Task: estimate the PBE+D3(BJ) result for ordered WS1.5Se0.5 in Cm.
Answer: density ρ 8.353 g/cm3 and nearest-neighbor distance averaged over all atoms 2.430 Å

In experiments on LaFe2Ge2 (I4/mmm), a = 4.11, c = 10.581 Å (CeAl2Ga2 type).
Q: What does PBE give for LaFe2Ge2 in I4/mmm?
A: The density ρ is 7.526 g/cm3, the nearest-neighbor distance averaged over all atoms is 2.535 Å, the a-axis lattice constant is 4.143 Å, the unit-cell edge length c is 10.18 Å and the average of the 4 shortest interatomic distances from the Ge site is 2.354 Å.